First-principles data

## WCuNdKO6 (space group #11)
HSE06 hybrid DFT results
formation energy: -2.23 eV/atom